Calculations on a silver atom occupying a copper lattice site (site 2 of 2) in monoclinic Cu2I3 in Cc (1 in 12) with r2SCAN yield a density of states within about 0.4 eV of the Fermi level of 0.871 states/eV per atom.
Calculations on a neutral Mn vacancy (next to 4 Ge and 8 Mn) in Mn6GeSi in P4/mmm (32-atom cell) with r2SCAN yield a density of states within about 0.4 eV of the Fermi level of 0.755 states/eV per atom, a spin polarisation near the Fermi level of -30.64 %, a net spin moment of the cell of 69.13 μB and a largest spin moment on one atom of 3.308 μB.
With r²SCAN+D3(BJ), we obtain for neutral hafnium on the vanadium site in trigonal VHf2S4Se2 in P-3m1 (36-atom cell) a density of states within about 0.4 eV of the Fermi level of 0.171 states/eV per atom, a spin polarisation near the Fermi level of 69.94 %, a net spin moment of the cell of 3.362 μB and a largest spin moment on one atom of 1.411 μB.
Calculations on a neutral Se vacancy (site 3 of 3) in W3VS5Se3 in P3m1 (36-atom cell) with r2SCAN yield a density of states within about 0.4 eV of the Fermi level of 0.100 states/eV per atom, a spin polarisation near the Fermi level of -42.98 %, a net spin moment of the cell of 2.89 μB and a largest spin moment on one atom of 0.967 μB.
With PBEsol, we obtain for a phosphorus atom occupying an oxygen lattice site in tetragonal CuO in P42/mmc (12.5% P) a density of states within about 0.4 eV of the Fermi level of 0.463 states/eV per atom.
Calculations on a tin atom occupying a cobalt lattice site in CoPtO2 delafossite (1 in 7) with r²SCAN+rVV10 yield a density of states within about 0.4 eV of the Fermi level of 0.352 states/eV per atom.
With r²SCAN+SOC, we obtain for a niobium atom occupying a tantalum lattice site in tetragonal AlCoIrTa in P4mm (1 in 8) a density of states within about 0.4 eV of the Fermi level of 0.592 states/eV per atom.
With LDA, we obtain for tetragonal AgRhBa2N in P4/mmm a density of states within about 0.4 eV of the Fermi level of 0.380 states/eV per atom.
Calculations on a gallium atom occupying a tin lattice site in tetragonal SnLa4Sb2 in I-42d (1 in 4) with PBEsol yield a density of states within about 0.4 eV of the Fermi level of 0.861 states/eV per atom.
Calculations on an indium atom occupying a magnesium lattice site (11-fold site) in hexagonal Ag4Mg6Ba in P-6m2 (1 in 18) with MGGAC yield a density of states within about 0.4 eV of the Fermi level of 0.508 states/eV per atom.
With r²SCAN+SOC, we obtain for tetragonal Rh9HfSc2 in P4/mmm a density of states within about 0.4 eV of the Fermi level of 0.861 states/eV per atom.
Calculations on neutral rhodium on the aluminum site in cubic Al2CoRh in Fm-3m (32-atom cell) with MS-B86bl yield a density of states within about 0.4 eV of the Fermi level of 0.446 states/eV per atom.
With HSE06, we obtain for orthorhombic Al5NiPt2Co2 in Amm2 a density of states within about 0.4 eV of the Fermi level of 0.197 states/eV per atom, a spin polarisation near the Fermi level of 14.48 % and a largest spin moment on one atom of 1.399 μB.
With r²SCAN+rVV10, we obtain for a neutral Pd vacancy in PdNi3B2 in Fmm2 (36-atom cell) a density of states within about 0.4 eV of the Fermi level of 0.579 states/eV per atom.
With HISS, we obtain for LuPdSn in P31m a density of states within about 0.4 eV of the Fermi level of 0.312 states/eV per atom.
Calculations on ScMn4Al8 in C2/m with r2SCAN yield a density of states within about 0.4 eV of the Fermi level of 0.567 states/eV per atom.